Simulation summary

When the neutral oxygen interstitial (O_i) in rhombohedral Ni2Pt2Co (R3m, #160) (35-atom cell, chemical potentials of the pure elements) is calculated with DFT (r2SCAN), the formation enthalpy is 3.25 eV.
When an orthorhombic Sc3As2S(001) slab (Immm, #71) (film thickness 11.3 Å) is calculated with r2SCAN+rVV10, the work function is 4.13 eV.
We ran PBEsol+DMFT on triclinic Ga2MnS3Te (P1, #1) and found that its max. long-lived d moment (PM state) is 4.776 μB and its largest instantaneous d-shell magnetic moment is 4.800 μB.
We ran PBEsol+U on indium at the vanadium position (In_V) in monoclinic VY2O5 (C2/c, #15) (site fraction 1/4) and found that its cell spin magnetic moment is 2 μB and its maximum site-projected spin moment is 0.955 μB.
We ran DFT (LDA) on hexagonal ZnTi4GeC2 (P-6m2, #187) and found that its calculated E_gap is 0.00 eV.
We ran HISS on the (010) surface of Ag2CrGaF8 (Cmmm) (11.4 Å film) and found that its calculated E_gap is 5.22 eV.
When a tetragonal Ni2Zr2GeSb(110) slab (I-42d, #122) (film thickness 6.3 Å) is calculated with r2SCAN+rVV10, the density of states N(E) averaged over approximately E_F ± 0.2 eV is 0.368 states/eV per atom.
We ran hybrid DFT (HSE06) on a neutral Sn vacancy (next to 6 Te) in Sn2AsTe (P-3m1) (36-atom cell) and found that its density of states N(E) averaged over approximately E_F ± 0.4 eV is 0.389 states/eV per atom.
We ran optB86b-vdW on a neutral vacancy on the indium sublattice (V_In) in trigonal InAuSb (P3m1, #156) (supercell of 27 atoms) and found that its density of states N(E) averaged over approximately E_F ± 0.4 eV is 0.514 states/eV per atom.
We ran r2SCAN+SOC on WAg (Cmme) and found that its calculated E_gap is 0.00 eV.
We ran DFT (r2SCAN) on a hexagonal Sn2V(11-20) slab (P6_422, #181) (film thickness 11.3 Å) and found that its density of states N(E) averaged over approximately E_F ± 0.2 eV is 0.530 states/eV per atom, its spin polarization near the Fermi level is -25.16 % and its maximum site-projected spin moment is 2.655 μB.
We ran optB88-vdW on a neutral vacancy on the selenium sublattice (V_Se) (site 4 of 4) in orthorhombic Mo2TiWSe8 (Imm2, #44) (supercell of 24 atoms) and found that its density of states N(E) averaged over approximately E_F ± 0.4 eV is 0.219 states/eV per atom.
When a neutral Al vacancy in TiAl2Cl8 (C2/c) (44-atom cell, from the pure elements) is calculated with HSE06+D3(BJ) (remark: doubtful: it includes the strain energy of another functional's geometry), the formation enthalpy is 2.02 eV.
When As substituting for N (site 1 of 2) in Nb3CN2 (P21) (1 in 8) is calculated with DFT (LDA), the density of states N(E) averaged over approximately E_F ± 0.4 eV is 0.386 states/eV per atom.
When a tetragonal AlNi2Ti2(101) slab (P4/mbm, #127) (film thickness 9.6 Å) is calculated with PET-OMat-S (machine-learned potential), the E_surf is 2.05 J m-2.
When the (010) surface of FeBi2SnO6 (P21/c) (12.0 Å film) is calculated with PBEsol+U, the valence band maximum below the vacuum level is 4.98 eV.
We ran DFT (r2SCAN) on gold at the palladium position (Au_Pd) in cubic Pd12W (Im-3, #204) (site fraction 1/24) and found that its density of states N(E) averaged over approximately E_F ± 0.4 eV is 0.975 states/eV per atom.
When a monoclinic Al4Mg2Sr3(010) slab (C2/m, #12) (film thickness 4.8 Å) is calculated with DFT-PBEsol, the mean NN distance is 2.923 Å, the z_max − z_min of the slab's atomic positions is 3.553 Å and the shortest nearest-neighbor distance is 2.658 Å.
When a tetragonal Cd2Au4Ca(100) slab (I4/mmm, #139) (film thickness 3.5 Å) is calculated with hybrid DFT (HSE06), the calculated E_gap is 0.00 eV.
We ran hybrid DFT (HSE06) on orthorhombic Mo4W4Nb5Ta (Amm2, #38) and found that its atomic volume is 16.4 Å³/atom.
When the (001) surface of Pd2Al (I4/mmm) (14.8 Å film) is calculated with HISS (remark: doubtful), the density of states N(E) averaged over approximately E_F ± 0.2 eV is 0.345 states/eV per atom.
When a neutral vacancy on the zinc sublattice (V_Zn) (site 1 of 4) in monoclinic Zn7MgO8 (C2, #5) (supercell of 32 atoms) is calculated with DFT (r2SCAN), the cell spin magnetic moment is 1.998 μB and the maximum site-projected spin moment is 0.346 μB.
When a hexagonal Ir2B3(10-10) slab (P6_3/mmc, #194) (film thickness 8.0 Å) is calculated with hybrid DFT (HSE06) (remark: doubtful: it includes the strain energy of another functional's geometry), the E_surf is 1.78 J m-2.
When the (11-20) surface of BeHgS2 (R3m) (5.6 Å film) is calculated with DFT-PBEsol, the EA is 4.21 eV.
When bromine at the selenium position (Br_Se) (site 1 of 2) in monoclinic Pb8S5Se3 (P2/m, #10) (site fraction 1/6) is calculated with DFT (r2SCAN), the calculated max. energy gap near E_F is 0.608 eV and the calculated energy gap between occupied and unoccupied states is 0.000 eV.
We ran HSEsol on an orthorhombic NiCoB(010) slab (Fdd2, #43) (film thickness 4.6 Å) and found that its calculated E_gap is 0.00 eV.
We ran DFT (r2SCAN) on the (110) surface of GdPd2In (Fm-3m) (7.1 Å film) and found that its net spin moment is 1.83 μB per atom.
We ran HLE17 on a tetragonal Al2AuSc3(110) slab (P4/mmm, #123) (film thickness 4.8 Å) and found that its density of states N(E) averaged over approximately E_F ± 0.2 eV is 1.326 states/eV per atom.
We ran DFT (LDA) on Sb substituting for Se (site 3 of 3) in ZrSn2Se6 (P-3m1) (1 in 24) (remark: doubtful) and found that its cell spin magnetic moment is 0.000 μB and its maximum site-projected spin moment is 0.000 μB.
When monoclinic NiBa4SbO8 (P2/m, #10) is calculated with DFT-PBEsol (remark: doubtful: it relaxed to a cell whose proportions differ from the given one's by over 8%), the maximum site-projected spin moment is 0.721 μB.
When the (001) surface of NiNbO4 (C2/m) (18.4 Å film) is calculated with DFT (r2SCAN), the mean NN distance is 1.856 Å, the z_max − z_min of the slab's atomic positions is 17.09 Å and the shortest nearest-neighbor distance is 1.755 Å.
We ran PET-OMat-S (machine-learned potential) on a neutral vacancy on the phosphorus sublattice (V_P) in tetragonal NiMnCaP2 (I-4m2, #119) (25-atom cell, chemical potentials of the pure elements) and found that its formation enthalpy is 2.79 eV.